Relaxed structures from a DFT study of interstitial Ti in InAl3As4 (P-43m)

They can include metastable forms and reference structures, such as a clean host or a free molecule. Learned potentials proposed many of the starting structures, and made any amorphous part.

A periodic cell (Al18As24In6Ti, charge +1, atomic moments summing to 2.1 μB), relaxed in r2SCAN with forces of up to 0.13 eV/Å left:
49
Lattice="-5.7807 -5.7807 5.7807 -5.7807 5.7807 5.7807 -5.7807 0 -11.5614" pbc="T T T"
As -7.296 -1.509 -10.005
Al -8.679 0.02 -8.652
As -10.076 4.255 -7.264
As -7.302 1.508 -7.243
Al -8.785 -2.803 -5.831
Al -8.695 2.903 -5.752
In -5.79 0.012 -5.748
As -10.082 -4.3 -4.255
As -7.292 -1.507 -4.25
As -13.084 -1.501 -4.244
As -10.076 1.508 -4.246
Al -11.599 -2.914 -2.884
Al -8.665 0.022 -2.884
Al -2.88 0.02 -2.861
Al -11.594 2.868 -2.85
Al -5.785 2.902 -2.852
Al -5.705 -2.805 -2.765
Al -14.483 -0.016 -2.849
As -9.979 -1.597 -1.57
As -7.273 -4.3 -1.463
As -7.298 1.509 -1.477
As -4.237 -1.454 -1.42
As -13.103 1.493 -1.444
As -10.112 4.218 -1.424
In -11.429 -0.157 -0.119
Al -8.659 -2.916 0.042
In -5.801 0.021 0.046
Al -8.679 2.871 0.051
As -10.069 -4.275 1.537
As -13.08 -1.485 1.538
As -7.305 -1.499 1.525
Ti -13.024 1.439 1.48
As -10.094 1.493 1.545
As -4.289 1.517 1.538
As -7.305 4.273 1.539
Al -5.812 -2.9 2.903
Al -8.697 -0.015 2.931
Al -5.805 2.881 2.922
Al -14.553 -0.084 3.016
As -7.281 -4.275 4.319
As -10.053 -1.525 4.309
As -4.343 -1.452 4.258
As -7.319 1.507 4.302
Al -8.677 -2.899 5.815
In -11.542 -0.041 5.82
In -5.821 0.019 5.819
Al -8.67 2.88 5.835
In -5.795 5.739 5.794
As -10.071 1.5 7.321

A periodic cell (Al18As24In6Ti, atomic moments summing to 2.3 μB), relaxed in r2SCAN:
49
Lattice="-5.7807 -5.7807 5.7807 -5.7807 5.7807 5.7807 -5.7807 0 -11.5614" pbc="T T T"
As -7.306 1.55 -7.31
Al -8.658 -2.849 -5.801
In -11.533 -0.014 -5.788
In -5.812 0.057 -5.795
Al -8.656 2.932 -5.778
As -10.054 -4.218 -4.302
As -7.286 -1.466 -4.288
As -10.06 1.537 -4.297
Al -11.571 -2.853 -2.912
Al -8.702 0.015 -2.903
Al -14.42 0.056 -2.906
Al -2.873 0.055 -2.93
Al -11.574 2.936 -2.932
Al -5.803 2.875 -2.884
As -4.182 -1.588 -1.625
As -10.109 4.381 -1.579
As -7.29 -4.246 -1.512
As -10.062 -1.496 -1.53
As -15.78 -1.402 -1.466
As -13.039 1.548 -1.517
As -7.336 1.527 -1.488
In -5.6 -0.077 -0.205
Al -8.794 3.001 -0.093
Al -8.672 -2.85 -0.01
In -11.566 -0.011 -0.039
Ti -7.229 1.449 1.436
As -10.062 -4.242 1.489
As -13.059 -1.478 1.512
As -1.522 -1.467 1.472
As -7.28 -1.435 1.48
As -10.069 1.513 1.474
As -4.307 1.53 1.521
As -7.286 4.292 1.486
Al -14.451 0.059 2.848
Al -5.785 -2.848 2.87
Al -2.902 0.016 2.891
Al -11.582 2.879 2.851
Al -8.777 -0.039 2.987
Al -5.702 3.009 2.986
As -7.29 -4.24 4.256
As -10.108 -1.549 4.315
As -4.262 -1.493 4.257
As -7.253 1.517 4.268
In -5.789 -5.726 5.783
Al -8.684 -2.899 5.787
In -11.562 0.045 5.769
Al -8.654 2.877 5.769
As -7.299 -1.479 7.269
As -10.06 1.535 7.275

A periodic cell (Al18As24In6Ti, charge +2, atomic moments summing to 1.5 μB), relaxed in r2SCAN with forces of up to 0.14 eV/Å left:
49
Lattice="-5.7807 -5.7807 5.7807 -5.7807 5.7807 5.7807 -5.7807 0 -11.5614" pbc="T T T"
As -10.04 -1.497 -7.299
As -7.322 1.542 -7.325
Al -8.661 -2.858 -5.785
In -11.514 -0.028 -5.772
In -5.821 0.06 -5.805
Al -8.656 2.902 -5.77
As -10.057 -4.225 -4.295
As -7.285 -1.455 -4.285
As -10.058 1.535 -4.278
Al -11.58 -2.871 -2.916
Al -5.81 -2.882 -2.94
Al -8.699 0.011 -2.882
Al -14.421 0.064 -2.906
Al -2.871 0.067 -2.938
Al -11.588 2.915 -2.925
Al -5.806 2.901 -2.89
As -4.154 -1.592 -1.651
As -10.119 4.377 -1.587
As -7.291 -4.237 -1.513
As -10.073 -1.501 -1.533
As -15.767 -1.407 -1.457
As -13.047 1.548 -1.499
As -7.299 1.51 -1.432
In -5.611 -0.187 -0.202
Al -8.805 3.06 -0.083
Al -8.695 -2.845 -0.025
In -11.577 -0.028 -0.045
Ti -7.219 1.462 1.422
As -10.074 -4.241 1.486
As -13.067 -1.483 1.517
As -1.518 -1.462 1.471
As -7.274 -1.435 1.473
As -10.054 1.505 1.464
As -4.366 1.51 1.48
As -7.264 4.315 1.468
Al -5.772 -2.845 2.891
Al -2.92 0.011 2.881
Al -14.448 0.062 2.853
Al -8.764 -0.066 2.975
Al -5.705 3.063 3
As -7.292 -4.239 4.26
As -10.108 -1.533 4.314
As -7.239 1.505 4.256
In -5.786 -5.722 5.783
Al -8.679 -2.875 5.787
In -11.542 0.072 5.751
Al -8.639 2.894 5.777
As -7.306 -1.477 7.272
As -10.054 1.545 7.276

A periodic cell (Al18As24In6Ti, charge +1, atomic moments summing to 2.1 μB), relaxed in r2SCAN with forces of up to 0.12 eV/Å left:
49
Lattice="-5.7807 -5.7807 5.7807 -5.7807 5.7807 5.7807 -5.7807 0 -11.5614" pbc="T T T"
As -7.308 1.542 -7.308
Al -8.665 -2.864 -5.795
In -11.532 -0.008 -5.791
In -5.81 0.054 -5.793
Al -8.659 2.913 -5.774
As -10.059 -4.232 -4.295
As -7.29 -1.467 -4.292
As -10.061 1.533 -4.29
Al -11.572 -2.868 -2.908
Al -5.806 -2.881 -2.932
Al -8.693 0.017 -2.898
Al -2.873 0.057 -2.932
Al -11.581 2.915 -2.926
Al -5.803 2.903 -2.898
As -4.186 -1.563 -1.619
As -10.111 4.363 -1.571
As -7.29 -4.241 -1.511
As -10.064 -1.493 -1.531
As -15.786 -1.419 -1.469
As -13.052 1.54 -1.512
As -7.312 1.525 -1.492
In -5.637 -0.122 -0.169
Al -8.775 3.01 -0.096
Al -8.684 -2.846 -0.019
In -11.564 -0.007 -0.037
Ti -7.231 1.47 1.432
As -10.067 -4.239 1.488
As -13.064 -1.474 1.506
As -7.289 -1.451 1.488
As -1.514 -1.467 1.478
As -10.07 1.515 1.479
As -4.302 1.526 1.497
As -7.282 4.307 1.484
Al -5.776 -2.846 2.878
Al -2.904 0.019 2.883
Al -14.449 0.054 2.86
Al -8.761 -0.053 2.969
Al -5.694 3.009 2.968
As -7.287 -4.237 4.257
As -10.103 -1.528 4.31
As -4.262 -1.492 4.259
As -7.262 1.515 4.269
In -5.791 -5.729 5.778
Al -8.668 -2.875 5.784
In -11.561 0.045 5.767
Al -8.648 2.898 5.775
As -7.292 -1.476 7.272
As -10.058 1.54 7.271
Al -8.649 0.053 8.65

A periodic cell (Al18As24In6Ti, charge +3, atomic moments summing to 0.8 μB), relaxed in r2SCAN with forces of up to 0.12 eV/Å left:
49
Lattice="-5.7807 -5.7807 5.7807 -5.7807 5.7807 5.7807 -5.7807 0 -11.5614" pbc="T T T"
As -7.256 1.415 -7.345
As -10.126 4.247 -7.189
Al -8.614 2.705 -5.867
In -5.825 -0.046 -5.757
Al -8.714 -2.91 -5.745
As -10.1 -4.39 -4.265
As -7.328 -1.54 -4.252
As -10.099 1.477 -4.271
As -12.999 4.255 -4.279
Ti -10.177 4.321 -4.332
Al -11.593 -2.908 -2.896
Al -5.774 -2.875 -2.873
Al -2.973 -0.033 -2.92
Al -5.843 2.837 -2.854
Al -8.679 -0.025 -2.846
Al -11.666 2.705 -2.754
As -10.102 -1.536 -1.51
As -4.281 -1.508 -1.462
As -7.319 1.468 -1.482
As -10.066 4.25 -1.534
As -7.237 -4.199 -1.396
As -13.169 1.417 -1.417
Al -8.73 -2.873 0.04
In -11.575 -0.037 0.019
In -5.805 -0.014 0.015
Al -8.664 2.836 0.024
As -10.131 -4.286 1.489
As -13.173 -1.527 1.521
As -7.33 -1.486 1.504
As -10.108 1.495 1.509
As -4.305 1.489 1.526
As -7.315 4.266 1.523
Al -5.801 -2.853 2.854
Al -8.728 -0.019 2.888
Al -2.935 -0.039 2.89
Al -5.849 2.831 2.913
Al -14.341 0.11 3.063
As -7.451 -4.155 4.156
As -10.137 -1.501 4.259
As -4.3 -1.534 4.301
As -7.343 1.464 4.276
In -6.015 -5.596 5.586
In -5.861 -0.032 5.75
Al -8.773 -2.859 5.799
In -11.565 -0.023 5.83
Al -8.682 2.84 5.779
As -7.326 -1.533 7.298
As -10.065 1.499 7.324
Al -8.716 -0.04 8.688

A periodic cell (Al18As24In6Ti, charge +4), relaxed in r2SCAN:
49
Lattice="-5.7807 -5.7807 5.7807 -5.7807 5.7807 5.7807 -5.7807 0 -11.5614" pbc="T T T"
Al -8.637 -0.011 -8.702
As -7.295 1.52 -7.3
In -5.796 0.001 -5.851
Al -8.712 -2.893 -5.833
Al -8.717 2.885 -5.845
As -7.28 -1.525 -4.357
As -10.059 -4.257 -4.306
As -10.087 1.512 -4.338
Al -8.672 0.007 -3.089
Al -11.661 -2.958 -3.006
Al -5.863 -2.832 -2.87
Al -2.858 0.014 -2.918
Al -11.575 2.882 -2.942
As -7.273 -4.327 -1.556
As -4.217 -1.561 -1.586
As -13.115 1.532 -1.577
As -10.09 4.28 -1.567
As -10.037 -1.484 -1.502
As -7.307 1.474 -1.504
Al -8.671 -3.057 -0.027
In -11.811 -0.012 -0.031
Ti -8.676 0.001 -0.036
In -5.544 -0.013 -0.035
Al -8.675 3.063 -0.033
As -7.318 -1.473 1.441
As -10.04 1.463 1.443
As -10.087 -4.327 1.49
As -13.138 -1.562 1.519
As -4.241 1.528 1.518
As -7.266 4.285 1.503
Al -11.485 -2.824 2.804
Al -5.698 -2.955 2.931
Al -14.496 0.008 2.854
Al -5.781 2.886 2.879
Al -8.676 -0.004 3.033
As -7.291 -4.255 4.243
As -4.271 -1.48 4.232
As -10.076 -1.53 4.303
As -7.264 1.512 4.273
In -5.781 -0.032 5.745
Al -8.641 -2.897 5.774
In -11.562 0.005 5.784
Al -8.64 2.884 5.777
As -10.059 1.518 7.235
As -7.299 -1.472 7.259
As -7.273 4.285 7.252
Al -8.713 -0.007 8.634
As -10.075 -1.493 10.021
In -11.565 0.005 11.527

A periodic cell (Al18As24In6Ti, charge +3, atomic moments summing to 0.8 μB), relaxed in r2SCAN:
49
Lattice="-5.7807 -5.7807 5.7807 -5.7807 5.7807 5.7807 -5.7807 0 -11.5614" pbc="T T T"
In -5.784 -0.005 -11.321
As -7.321 -1.55 -9.974
Al -8.666 0.006 -8.608
As -7.286 1.523 -7.258
As -10.031 -1.502 -7.233
As -10.054 4.286 -7.244
In -5.802 -0.005 -5.752
Al -8.649 -2.89 -5.743
In -11.524 0.006 -5.741
Al -8.602 2.836 -5.67
As -10.02 -4.247 -4.212
As -13.014 -1.51 -4.245
As -7.292 -1.494 -4.248
As -10.055 1.503 -4.231
Al -5.8 -2.886 -2.891
Al -8.663 -0.004 -2.855
Al -3.016 0.007 -2.853
Al -5.797 2.874 -2.882
Al -11.537 -2.883 -2.823
Al -14.309 0.004 -2.849
Al -11.534 2.878 -2.84
As -7.311 -4.251 -1.499
As -10.035 -1.5 -1.468
As -4.316 -1.521 -1.471
As -7.279 1.513 -1.479
As -10.063 4.3 -1.476
As -13.033 1.516 -1.446
Al -8.678 -2.889 0.034
In -11.522 -0.006 0.031
In -5.801 0.009 0.017
Al -8.734 2.846 -0.038
As -10.073 -4.271 1.512
As -13.049 -1.479 1.535
As -7.296 -1.492 1.518
As -10.048 1.524 1.545
As -4.252 1.467 1.523
As -7.272 4.282 1.53
Al -5.782 -2.758 2.929
Al -14.447 -0.016 2.922
Al -8.663 0.011 2.893
Al -5.779 2.763 2.909
As -7.291 -4.29 4.324
As -10.005 -1.556 4.253
As -7.289 1.47 4.322
In -11.545 -0.016 5.6
Al -8.62 2.948 5.74
Al -8.701 -2.833 5.886
As -10.057 1.507 7.306
Ti -11.543 0.005 8.7

A periodic cell (Al18As24In6Ti, charge +3, atomic moments summing to 0.8 μB), relaxed in r2SCAN with forces of up to 0.14 eV/Å left:
49
Lattice="-5.7807 -5.7807 5.7807 -5.7807 5.7807 5.7807 -5.7807 0 -11.5614" pbc="T T T"
As -7.32 1.509 -7.282
In -11.56 -5.755 -5.759
Al -8.751 -2.816 -5.758
In -5.838 0.01 -5.807
Al -8.657 2.884 -5.777
In -11.54 0.022 -5.725
As -13.075 -1.472 -4.256
As -7.303 -1.492 -4.259
As -10.064 -4.249 -4.249
As -10.038 1.541 -4.231
Al -11.61 -2.905 -2.866
Al -5.792 -2.867 -2.887
Al -8.694 -0.003 -2.867
Al -11.557 2.971 -2.924
Al -2.874 0.019 -2.843
Al -5.86 2.735 -2.734
As -13.21 1.673 -1.622
As -15.817 -1.466 -1.458
As -4.295 -1.495 -1.507
As -10.057 4.289 -1.477
As -10.108 -1.493 -1.404
As -7.371 1.454 -1.405
In -11.758 0.241 -0.199
Al -8.599 -3.022 -0.081
In -5.765 0.003 0.025
Al -8.693 2.915 0.045
As -10.077 -4.261 1.514
As -12.964 -1.481 1.502
As -7.366 -1.484 1.525
Ti -10.185 -1.422 1.474
As -1.527 -1.444 1.509
As -10.079 1.436 1.527
As -4.303 1.537 1.517
As -7.303 4.282 1.536
Al -5.82 -2.903 2.93
Al -14.471 0.005 2.894
Al -2.925 0.023 2.895
Al -5.752 2.944 2.917
Al -8.528 0.142 3.057
As -13.019 1.459 4.227
As -7.293 -4.273 4.304
As -10.046 -1.487 4.259
As -4.334 -1.46 4.265
As -7.218 1.619 4.388
Al -8.642 -2.906 5.807
In -11.586 0 5.814
Al -8.707 2.949 5.825
As -10.105 1.536 7.276
Al -8.727 0.01 8.647

A periodic cell (Al18As24In6Ti, charge +2, atomic moments summing to 1.5 μB), relaxed in r2SCAN with forces of up to 0.12 eV/Å left:
49
Lattice="-5.7807 -5.7807 5.7807 -5.7807 5.7807 5.7807 -5.7807 0 -11.5614" pbc="T T T"
As -7.273 -1.454 -10.059
Al -8.685 0.012 -8.655
As -7.291 1.514 -7.202
In -5.601 -0.186 -5.966
Al -8.795 3.073 -5.862
Al -8.685 -2.844 -5.801
As -10.063 -4.238 -4.289
As -13.054 -1.482 -4.254
As -7.264 -1.44 -4.298
As -10.039 1.511 -4.313
Ti -7.21 1.475 -4.349
Al -11.575 -2.88 -2.88
Al -5.76 -2.845 -2.88
Al -2.908 0.013 -2.891
Al -11.578 2.901 -2.934
Al -8.75 -0.068 -2.803
As -9.927 4.191 -1.64
As -7.281 -4.238 -1.514
As -10.096 -1.53 -1.461
As -4.25 -1.493 -1.509
As -13.06 1.545 -1.508
As -7.229 1.508 -1.522
Al -8.667 -2.872 0.012
In -5.722 -0.02 0.017
In -11.532 0.074 -0.022
Al -8.629 2.894 0.002
As -10.131 -4.269 1.487
As -13.04 -1.462 1.476
As -7.295 -1.473 1.497
As -10.043 1.544 1.503
As -4.263 1.539 1.513
As -7.29 4.32 1.478
Al -5.789 -2.867 2.872
Al -14.428 0.069 2.853
Al -8.627 0.066 2.885
Al -5.797 2.918 2.861
Al -11.467 -2.719 3.001
As -7.311 -4.236 4.245
As -4.282 -1.498 4.255
As -9.978 -1.402 4.332
As -7.252 1.55 4.29
In -5.782 -0.026 5.748
In -5.811 -5.717 5.764
Al -8.646 -2.873 5.798
In -11.558 0.063 5.793
Al -8.65 2.925 5.783
As -10.047 1.56 7.273
Al -8.655 0.066 8.637
As -10.111 -1.398 9.977

A periodic cell (Al18As24In6Ti, charge +1, atomic moments summing to 2.1 μB), relaxed in r2SCAN with forces of up to 0.13 eV/Å left:
49
Lattice="-5.7807 -5.7807 5.7807 -5.7807 5.7807 5.7807 -5.7807 0 -11.5614" pbc="T T T"
Al -8.678 -0.029 -8.66
As -7.3 1.48 -7.255
In -5.616 -0.16 -5.931
Al -8.76 2.968 -5.862
Al -8.669 -2.889 -5.78
As -10.053 -4.283 -4.273
As -13.05 -1.52 -4.256
As -7.275 -1.492 -4.275
Ti -7.221 1.426 -4.331
As -10.056 1.471 -4.285
As -13.056 4.27 -4.273
Al -11.571 -2.924 -2.878
Al -14.435 0.009 -2.903
Al -2.889 -0.026 -2.877
Al -11.574 2.854 -2.914
Al -8.749 -0.099 -2.796
As -9.955 4.173 -1.602
As -7.274 -4.28 -1.505
As -10.089 -1.572 -1.452
As -4.249 -1.537 -1.504
As -13.059 1.496 -1.493
As -7.248 1.47 -1.493
Al -8.655 -2.919 0.022
In -11.548 0.003 0.004
In -5.734 -0.049 0.009
In -0.013 0.01 0.007
Al -8.635 2.854 0.01
As -10.068 -4.298 1.519
As -13.049 -1.517 1.501
As -7.279 -1.517 1.507
As -10.044 1.496 1.507
As -4.264 1.491 1.511
As -7.282 4.271 1.495
Al -5.778 -2.909 2.889
Al -14.42 0.012 2.868
Al -8.638 0.008 2.888
Al -11.544 2.891 2.896
Al -5.788 2.871 2.872
Al -11.463 -2.815 2.987
As -7.29 -4.283 4.271
As -9.993 -1.464 4.332
As -4.27 -1.537 4.27
As -7.258 1.496 4.287
Al -8.644 -2.912 5.805
In -11.558 0.011 5.796
In -5.771 -0.05 5.763
Al -8.651 2.873 5.785
As -10.044 1.506 7.286
As -10.099 -1.462 10.007

A periodic cell (Al18As24In6Ti, atomic moments summing to 2.2 μB), relaxed in r2SCAN:
49
Lattice="-5.7807 -5.7807 5.7807 -5.7807 5.7807 5.7807 -5.7807 0 -11.5614" pbc="T T T"
As -7.381 1.492 -7.408
Al -8.686 -2.88 -5.797
In -5.794 -0.029 -5.807
Al -8.692 2.898 -5.811
As -10.08 -4.261 -4.308
As -7.301 -1.501 -4.29
As -10.07 1.523 -4.315
Al -11.586 -2.888 -2.946
Al -5.797 -2.888 -2.904
Al -2.87 -0.066 -2.876
Al -8.659 0.059 -2.944
Al -11.568 2.897 -2.919
Al -5.786 2.88 -2.839
As -7.278 -4.283 -1.514
As -9.992 -1.47 -1.549
As -4.293 -1.525 -1.507
As -13.097 1.535 -1.545
As -7.298 1.497 -1.498
As -10.064 4.27 -1.527
Ti -11.587 -2.886 -0.019
Al -8.633 -2.905 -0.013
In -5.788 -0.008 -0.01
In -11.594 0.096 -0.032
Al -8.68 2.892 -0.012
As -7.296 -1.498 1.497
As -10.062 1.519 1.498
As -4.278 1.494 1.483
As -7.275 4.259 1.481
As -9.995 -4.289 1.574
As -13.107 -1.464 1.578
Al -2.938 -0.078 2.837
Al -5.809 -2.906 2.875
Al -8.677 0.005 2.875
Al -14.503 0.06 2.904
Al -5.777 2.876 2.873
As -7.304 -4.287 4.265
As -10.049 -1.498 4.266
As -4.31 -1.529 4.265
As -7.292 1.508 4.254
Al -8.676 -2.894 5.768
In -11.559 -0.006 5.767
In -5.793 0.005 5.753
Al -8.685 2.866 5.763
In -5.793 5.778 5.756
As -7.291 4.256 7.244
As -7.298 -1.488 7.258
As -10.072 1.502 7.278
Al -8.685 -0.004 8.652
As -10.069 -1.499 10.035

A periodic cell (Al18As24In6Ti, charge -2, atomic moments summing to 2.3 μB), relaxed in r2SCAN:
49
Lattice="-5.7807 -5.7807 5.7807 -5.7807 5.7807 5.7807 -5.7807 0 -11.5614" pbc="T T T"
In -5.788 -0.008 -11.54
Al -8.682 0.008 -8.648
As -7.303 1.522 -7.269
Al -8.655 -2.861 -5.785
In -11.568 -0.002 -5.768
In -5.798 -0.002 -5.776
Al -8.704 2.891 -5.762
As -10.07 -4.243 -4.3
As -10.113 1.535 -4.26
As -7.397 -1.444 -4.17
Al -11.574 -2.891 -2.888
Al -5.781 -2.86 -2.906
Al -2.918 0.009 -2.895
Al -11.604 2.914 -2.851
Al -5.815 2.888 -2.872
Al -8.732 0.076 -2.839
As -13.177 1.449 -1.584
As -9.983 4.331 -1.597
As -7.274 -4.24 -1.501
As -10.062 -1.516 -1.505
As -4.282 -1.501 -1.498
As -7.316 1.534 -1.456
Al -8.679 -2.888 0.009
In -11.585 -0.073 0.006
In -5.807 -0.005 -0.005
Ti -11.574 2.85 0.002
Al -8.732 2.914 0.029
As -10.081 -4.259 1.51
As -13.106 -1.511 1.531
As -7.273 -1.538 1.517
As -1.535 -1.5 1.518
As -4.309 1.489 1.526
As -7.314 4.281 1.514
As -9.996 1.448 1.609
Al -5.773 -2.927 2.905
Al -8.679 -0.076 2.919
Al -14.44 0.082 2.864
Al -5.835 2.857 2.897
As -7.296 -4.293 4.282
As -10.08 -1.545 4.31
As -4.285 -1.503 4.28
As -7.321 1.476 4.296
As -4.327 4.236 4.283
Al -8.692 -2.943 5.794
In -11.593 -0.001 5.774
Al -8.693 2.874 5.794
As -7.301 -1.538 7.268
As -10.068 1.474 7.289
Al -8.706 -0.078 8.664

A periodic cell (Al18As24In6Ti, charge -2, atomic moments summing to 2.3 μB), relaxed in r2SCAN:
49
Lattice="-5.7807 -5.7807 5.7807 -5.7807 5.7807 5.7807 -5.7807 0 -11.5614" pbc="T T T"
As -7.295 -1.518 -9.871
Al -8.666 0.016 -8.581
As -10.011 -1.555 -7.226
As -7.274 1.509 -7.203
In -11.547 -0.029 -5.781
In -5.745 0.001 -5.738
Al -8.64 2.896 -5.686
Al -8.653 -2.875 -5.53
As -10.16 -4.414 -4.34
As -12.992 -1.561 -4.271
As -7.253 -1.433 -4.166
As -10.086 1.501 -4.222
Al -14.28 -0.004 -2.958
Al -11.523 -2.982 -2.9
Al -5.793 -2.875 -2.811
Al -8.689 0.019 -2.814
Al -2.815 -0.034 -2.775
Al -11.579 2.875 -2.8
Al -5.762 2.887 -2.837
As -7.331 -4.273 -1.467
As -15.624 -1.492 -1.512
As -10.078 -1.533 -1.488
As -7.296 1.532 -1.457
As -10.043 4.263 -1.456
As -4.269 -1.53 -1.423
As -13.097 1.533 -1.385
Ti -16.015 1.297 -1.307
Al -8.708 -2.886 0.047
In -11.585 -0.047 0.04
In -5.753 0.041 0.008
Al -8.683 2.896 0.059
As -7.337 -1.412 1.468
As -7.295 4.259 1.535
As -10.03 -4.299 1.585
As -13.05 -1.51 1.598
As -10.097 1.504 1.551
As -4.306 1.511 1.608
Al -5.846 -2.744 2.84
Al -14.499 0.017 2.891
Al -8.711 -0.006 2.95
Al -5.808 2.954 3.029
As -7.278 -4.106 4.278
As -7.32 1.471 4.348
As -10.066 -1.516 4.354
In -6.557 4.96 5.053
In -11.613 -0.013 5.81
Al -8.682 -2.902 5.872
Al -8.651 2.878 5.919
As -10.114 1.486 7.365

A periodic cell (Al18As24In6Ti, charge -2), relaxed in r2SCAN with forces of up to 0.11 eV/Å left:
49
Lattice="-5.7807 -5.7807 5.7807 -5.7807 5.7807 5.7807 -5.7807 0 -11.5614" pbc="T T T"
As -7.295 -1.525 -9.902
Al -8.644 0.018 -8.602
As -10.039 -1.451 -7.212
As -7.245 1.509 -7.215
Ti -10.275 -4.446 -7.035
In -5.726 0.006 -5.73
Al -8.624 2.86 -5.67
Al -8.668 -2.83 -5.627
As -10.166 -4.41 -4.386
As -13.042 -1.466 -4.211
As -7.261 -1.47 -4.197
As -10.069 1.494 -4.2
Al -11.521 -2.944 -2.917
Al -5.813 -2.921 -2.817
Al -14.421 -0.032 -2.836
Al -8.691 -0.012 -2.82
Al -11.569 2.886 -2.803
Al -5.75 2.853 -2.842
Al -2.748 -0.06 -2.7
As -7.354 -4.304 -1.484
As -10.056 -1.562 -1.472
As -7.295 1.502 -1.467
As -10.036 4.25 -1.452
As -15.688 -1.545 -1.416
As -4.32 -1.536 -1.449
As -13.075 1.524 -1.409
In -11.578 -0.048 0.017
In -5.751 0.039 0.024
Al -8.696 -2.932 0.06
Al -8.677 2.863 0.054
As -7.313 -1.446 1.484
As -7.285 4.241 1.52
As -9.994 -4.34 1.618
As -13.031 -1.527 1.587
As -10.091 1.48 1.553
As -4.263 1.52 1.572
Al -5.761 -2.715 2.858
Al -14.517 -0.011 2.86
Al -8.695 -0.017 2.95
Al -5.785 2.936 3.002
As -7.219 -4.046 4.323
As -10.077 -1.513 4.334
As -7.343 1.508 4.321
In -6.584 4.988 5.025
In -11.608 -0.013 5.804
In -5.813 0.029 5.798
Al -8.663 -2.821 5.864
Al -8.692 2.913 5.887
As -10.112 1.496 7.337

A periodic cell (Al18As24In6Ti, charge -2, atomic moments summing to 1.6 μB), relaxed in r2SCAN:
49
Lattice="-5.7807 -5.7807 5.7807 -5.7807 5.7807 5.7807 -5.7807 0 -11.5614" pbc="T T T"
As -7.286 -1.505 -9.902
Al -8.655 0.014 -8.596
As -10.02 -1.521 -7.229
As -7.266 1.507 -7.205
Ti -10.239 -4.45 -7.075
In -5.736 -0.001 -5.741
Al -8.629 2.891 -5.678
Al -8.674 -2.878 -5.549
As -10.177 -4.424 -4.337
As -13.006 -1.514 -4.253
As -7.249 -1.466 -4.187
As -10.08 1.496 -4.227
Al -11.529 -2.962 -2.899
Al -14.32 -0.029 -2.893
Al -5.797 -2.915 -2.808
Al -8.695 -0.005 -2.835
Al -11.573 2.89 -2.812
Al -5.759 2.866 -2.838
Al -2.789 -0.053 -2.731
As -7.337 -4.294 -1.464
As -15.625 -1.508 -1.478
As -10.065 -1.545 -1.48
As -7.297 1.503 -1.476
As -10.038 4.249 -1.455
As -4.295 -1.54 -1.43
As -13.083 1.526 -1.409
In -11.585 -0.053 0.026
In -5.747 0.05 0.018
Al -8.673 2.865 0.049
Al -8.702 -2.916 0.053
As -7.327 -1.425 1.464
As -10.091 1.481 1.545
As -7.299 4.246 1.523
As -10.016 -4.325 1.6
As -13.044 -1.513 1.598
As -4.302 1.528 1.608
Al -5.838 -2.731 2.859
Al -14.506 0.006 2.888
Al -8.709 -0.023 2.953
Al -5.818 2.971 3.045
As -7.285 -4.052 4.281
As -7.343 1.488 4.329
As -10.084 -1.517 4.35
In -6.515 5.036 5.049
In -11.603 -0.006 5.83
In -5.786 -0.01 5.763
Al -8.691 -2.862 5.876
Al -8.658 2.908 5.896
As -10.095 1.496 7.368

A periodic cell (Al36As48In12Ti, charge +4), relaxed in r2SCAN:
97
Lattice="5.7807 11.5614 5.7807 5.7807 5.7807 -11.5614 -5.7807 11.5614 -5.7807" pbc="T T T"
As 1.476 15.81 -13.038
In -0.005 11.567 -11.563
Al 2.894 14.424 -11.564
In -0.005 17.353 -11.56
Al 2.903 20.231 -11.379
As 4.245 10.094 -10.091
As 1.507 13.069 -10.058
As -1.501 15.839 -10.073
As 4.245 15.827 -10.047
As 1.488 18.82 -10.015
As 4.315 21.644 -10.02
Al 5.607 8.678 -8.68
Al 2.859 11.559 -8.667
Al 0.003 14.46 -8.703
Al 5.795 14.481 -8.653
Al 5.781 25.982 -8.675
Al 2.91 17.342 -8.637
Al 0.017 20.248 -8.64
Al 5.79 20.227 -8.633
Al 2.895 23.114 -8.633
As 4.239 7.27 -7.27
As 1.493 10.057 -7.285
As 7.266 10.079 -7.258
As -1.484 13.051 -7.326
As 4.263 13.082 -7.325
As 1.515 15.8 -7.286
As 7.289 15.855 -7.276
As 4.273 18.853 -7.276
As 1.509 21.618 -7.264
As 7.283 21.63 -7.28
As 4.274 24.635 -7.284
Al -2.895 14.458 -5.958
In 0.134 17.484 -5.899
In 0.002 5.786 -5.789
Al 2.862 8.679 -5.781
In 0.006 11.572 -5.79
Al 2.925 14.467 -5.767
Al 8.664 14.478 -5.776
In 5.786 17.357 -5.775
Al 2.907 20.243 -5.773
Al 8.637 20.232 -5.782
In 5.666 11.702 -5.652
As 1.507 7.288 -4.277
As -1.472 10.03 -4.309
As 4.28 10.019 -4.271
As -4.29 13.05 -4.293
As 1.55 13.039 -4.296
As 7.332 13.079 -4.251
As 4.301 15.838 -4.277
As -1.474 15.86 -4.301
As 7.284 18.857 -4.27
As 4.286 21.62 -4.278
As 10.055 15.836 -4.241
As 1.534 18.86 -4.233
Al 2.898 5.778 -2.926
Al 0.001 8.643 -2.89
Al -2.886 11.385 -2.89
Al 2.929 11.56 -2.875
Ti -2.88 14.462 -2.885
Al 0.187 14.451 -2.881
Al 5.791 14.462 -2.878
Al 2.933 17.334 -2.889
Al 8.636 17.34 -2.895
Al 5.776 20.234 -2.894
Al 0.008 20.259 -2.901
Al 2.889 23.121 -2.929
As 1.476 4.312 -1.54
As -1.516 7.284 -1.52
As 4.24 7.301 -1.521
As 1.52 10.045 -1.539
As -1.476 13.043 -1.48
As 4.289 13.072 -1.511
As 7.288 15.839 -1.5
As 1.546 15.863 -1.47
As -1.473 18.89 -1.477
As 4.282 18.855 -1.51
As 1.546 21.616 -1.511
In -0.008 5.805 -0.012
Al 2.913 8.7 0.011
In 5.79 11.576 0
Al 2.932 14.446 0.007
Al 8.67 14.453 -0.008
In 0.014 17.355 0.01
Al 2.891 20.201 -0.002
In 0.138 11.443 0.133
As 1.486 7.322 1.483
As 4.29 10.074 1.504
As 1.53 13.102 1.526
As 7.295 13.076 1.5
As 4.286 15.849 1.498
As 1.517 18.843 1.513
Al 2.899 5.959 2.895
Al 2.898 11.554 2.895
Al 5.783 14.451 2.854
Al 2.891 17.323 2.887
As 4.258 13.114 4.254
In 5.649 11.447 5.644
